formula & case & method & remark & result \\
\hline
amorphous Al2O3 film surface with an areal OH density of 7.2/nm² & reaction O-H* + SiMe3(NEt2) → O-SiMe3* + HNEt2 (SiMe3(NEt2) = (diethylamino)trimethylsilane), supercell area of 1.11 nm² & r²SCAN+rVV10 & one patch of a glass that a learned potential made; the slab has a lower form & H–N separation at the saddle point for the bond that forms 1.04 Å; Si–O separation at the saddle point for the bond that forms 2.28 Å; dTS(O–H) of the bond cleaved in the reaction 2.18 Å; dTS(Si–N) of the bond cleaved in the reaction 1.93 Å; lower bound on the imaginary frequency along the reaction coordinate at the transition state 58 cm-1; zero-point energy correction to the transition-state energy relative to the separated reactants 0.16 eV \\
amorphous Si3N4 with 4.3 NH2 and 4.3 NH per nm² & reaction NH2* + OctPO3H2 → C8H18O3P* + NH3 (OctPO3H2 = octylphosphonic acid), 2.33 nm² cell & r²SCAN+rVV10 & one patch of a glass that a learned potential made; the slab has a lower form & H–N separation at the saddle point for the bond that forms 1.02 Å; Si–O separation at the saddle point for the bond that forms 2.40 Å; dTS(O–H) of the bond cleaved in the reaction 1.95 Å; dTS(Si–N) of the bond cleaved in the reaction 1.84 Å; lower bound on the imaginary frequency along the reaction coordinate at the transition state 98 cm-1 \\